DFT-r2SCAN run on thortveitite-type O7Sc2Si2, (010) facet, top layer Sc, then 2 O finished: γ_surf = 1.50 J m⁻²
r2SCAN with HSE06 band edges run on tetragonal Ba2MgO7Si2 (space group P-42_1m), substitutional Al on the Mg site (Al_Mg) finished: zero-phonon line for hole capture in charge state 0 = 5.85 eV, Franck-Condon shift dFC for capture of a hole by a center of charge 0 = 1.54 eV, average vibrational quantum for hole capture by a center of charge 0 = 52 meV, lower-bound estimate of the Huang–Rhys parameter S for hole trapping in charge state 0 = 29.6, classical nonradiative hole-trapping barrier (defect charge 0 before capture) = 3.03 eV, emission peak energy for radiative hole capture in charge state 0 = 4.32 eV
DFT-r2SCAN run on Zn2MoO4(Se0.2Te0.8O3) (space group P2_1), randomly substituted solid solution finished: cell volume per atom = 14.1 Å^3/atom
DFT-r2SCAN run on hexagonal MoS2 (space group P6_3/mmc), interstitial Co (Co_i) diffusion, bulk 2H, +1 charge state, unpaired electrons: 2 finished: 2D migration barrier in the (0 0 1) plane = 0.50 eV
DFT-r2SCAN run on alpha-FeP4 (space group P2_1/c), (131) facet, top layer 7 P, then 5 P finished: γ_surf = 1.17 J m⁻²
r2SCAN with HSE06 band edges run on monoclinic BaC2CaO6 (space group P2_1/m), O self-interstitial (O_i), under the most favorable growth conditions for the defect (remark: further charges may be stable) finished: formation energy in the 0 charge state with the Fermi level at the valence band maximum = 2.62 eV, formation energy in the -1 charge state with the Fermi level at the valence band maximum = 4.91 eV, formation energy in the -2 charge state with the Fermi level at the valence band maximum = 7.29 eV
DFT-r2SCAN run on hexagonal Fe3Ge2Sn (space group P6/mmm), neutral vacancy on the Sn sublattice (V_Sn), tin chemical potential at its upper limit finished: ΔEf = 1.59 eV
r2SCAN+U run on Sr3CoRuO6 (space group C2/c), (110) surface, ending in O over Sr and Co, from the bulk band edges finished: electron affinity = 2.71 eV
r2SCAN with HSE06 band edges run on triclinic I3O9Tl2 (space group P-1), substitutional S on the O site (S_O), Wyckoff 2i, x = 0.41, y = 0.2, z = 0.41, at equilibrium with the decomposition phases (remark: further charges may be stable) finished: formation energy in the 0 charge state with the Fermi level at the valence band maximum = 7.57 eV
DFT-r2SCAN run on monoclinic Ga2S3, (010) facet, top layer Ga, then GaS3 finished: directionally averaged tensile surface stress = -0.2 N/m
DFT-HSE06 run on sarabauite (CaO10S6Sb10), (001) facet, top layer O, then S, from the bulk band edges finished: IP = 6.18 eV
DFT-r2SCAN run on rhombohedral B2S4Sr (space group R-3), (01-12) facet, top layer S, then SrB finished: energy of occupied surface states above the valence band maximum = 0.65 eV, directionally averaged tensile surface stress = 0.3 N/m
DFT-r2SCAN run on triclinic Ni7PdSi8 (space group P-1), (010) facet, top layer Ni, then Si, Si, Ni, Si and Ni and, on the other side, top layer Si, then Pd finished: average surface energy = 1.81 J m⁻², tensile surface stress averaged over both faces and all in-plane directions = 2.7 N/m
DFT-r2SCAN run on Heusler MgNi2In (space group Fm-3m), (110) surface, ending in MgNi2In over MgNi2In finished: γ_surf = 1.25 J m⁻²
DFT-r2SCAN run on Ga0.933Ru0.067P (space group F-43m), randomly substituted solid solution finished: formation energy from the elements = -0.48 eV atom⁻¹
DFT-r2SCAN run on CuRu2O6 (space group P42/mnm), (101) surface, ending in O over RuO finished: E_vac − EF = 6.40 eV
r2SCAN+rVV10 with HSE06 band edges run on antimonselite (Sb2Se3), substitutional Sn on the Sb site (Sn_Sb), crystallographic site 4c, frac. coords. [0.03, 0.25, 0.24] (remark: further charges may be stable; The perfect crystal gains by a distortion that a defect or a carrier set off in another calculation, so it is probably unstable at 0 K, and these numbers are for the undistorted form) finished: (0/-) defect level above the top of the valence band = 0.33 eV, (0/-) defect level below the bottom of the conduction band = 0.56 eV
r2SCAN+rVV10 run on monoclinic AgGaSeTe (space group Cc) finished: formation energy from the elements = -0.40 eV atom⁻¹
r2SCAN+rVV10 run on monoclinic Cl6GaRh (space group C2) finished: shortest Rh–Cl bond length = 2.34 Å, shortest Ga–Cl bond length = 2.37 Å
DFT-r2SCAN run on Te(O0.9375S0.0625)2 (space group P4_12_12), randomly substituted solid solution finished: formation energy from the elements = -0.95 eV atom⁻¹
DFT-r2SCAN run on tetragonal CrV7 (space group I4/mmm), (001) facet, top layer 2 V, then 2 V and VCr and, on the other side, top layer 2 V, then VCr finished: average surface energy = 2.43 J m⁻², tensile surface stress averaged over both faces and all in-plane directions = 1.4 N/m
r2SCAN+rVV10 run on monoclinic SbSe6Sn3 (space group P2_1/m) finished: layer thickness between outermost atomic planes = 10.24 Å, bulk interlayer spacing = 8.75 Å, d_min (interlayer, atom to atom) = 3.40 Å
DFT-r2SCAN run on cubic NbO3Sr, dilute Cu dopant (remark: it replaces Nb; with a chemical potential of -0.12 eV for the replaced atom) finished: heat of solution with respect to the pure elemental solute = 2.53 eV
r2SCAN with HSE06 band edges run on MgZn3S4 (space group I-42m), S vacancy finished: (2+/0) defect level above the top of the valence band = 1.82 eV, (2+/0) defect level below the bottom of the conduction band = 1.80 eV, (0/-) defect level above the top of the valence band = 3.22 eV, (0/-) defect level below the bottom of the conduction band = 0.39 eV, (-/2-) defect level above the top of the valence band = 3.52 eV, (-/2-) defect level below the bottom of the conduction band = 0.09 eV